First-principles data

| Formula | Symmetry | Method | Magnetic moment [Bohr magnetons per atom] |
|---|---|---|---|
| Cr3O2F4 | P41212 | r2SCAN+rVV10 | 1.11 |